With DFT (LDA), we obtain for rocksalt-structured Al0.67Sc0.33N with 4.17% of its cation sites taken by Mg and 4.17% by Si (zero pressure, one Al28Sc16Si2Mg2N48 SQS) (remark: the same calculation in r2SCAN+rVV10 missed its lab check) an energy relative to the wurtzite phase of 13.0 meV per formula unit.
Calculations on rocksalt-structured ZnO with 4.17% of its cation sites taken by Na and 4.17% by Y (zero pressure, one Zn44Na2Y2O48 SQS) with HSE06 on r2SCAN+rVV10 geometries (remark: the same calculation in r2SCAN+rVV10 missed its lab check) yield an energy relative to the wurtzite phase of 210.3 meV per formula unit.
With DFT (LDA), we obtain for rock salt Al0.75Sc0.25N with Ca on 8.33% of the cation sites and Zr on 8.33% of the cation sites (stress-free, one quasi-random Al28Sc12Zr4Ca4N48 cell) (remark: the same calculation in r2SCAN+rVV10 missed its lab check) an energy relative to the wurtzite phase of 11.1 meV per formula unit.
With DFT-PBEsol, we obtain for zinc-blende AlN co-doped with 2.08% Si on the cation sublattice and 2.08% C on the anion sublattice (zero pressure, one Al47SiCN47 SQS) (remark: not checked against measurements) an energy relative to the wurtzite phase of 44.1 meV per formula unit.
With DFT-PBEsol, we obtain for rocksalt-structured Al0.67Sc0.33N with 2.08% of its cation sites taken by Ca and 2.08% by Si (zero pressure, one Al30Sc16SiCaN48 SQS) (remark: the same calculation in r2SCAN+rVV10 missed its lab check) an energy relative to the wurtzite phase of 51.2 meV per formula unit.
Calculations on vacancy-compensated La-doped ZnO in the layered hexagonal phase, kept flat, with 4.17% La and 2.08% vacancies per cation site (zero pressure, one Zn45La2O48 SQS) with DFT (LDA) (remark: not checked against measurements) yield an energy relative to the wurtzite phase of 129.2 meV per formula unit.
With r2SCAN+rVV10, we obtain for rock salt Al0.67Sc0.33N with As on 8.33% of the anion sites (zero pressure, one Al32Sc16N44As4 SQS) (remark: this method missed its lab check) an energy relative to the wurtzite phase of 242.5 meV per formula unit.
Calculations on rocksalt-structured AlN with substitutional Y at a cation fraction of 25% (zero pressure, one Al36Y12N48 SQS) with r2SCAN+rVV10 (remark: this method missed its lab check) yield an energy relative to the wurtzite phase of 161.4 meV per formula unit.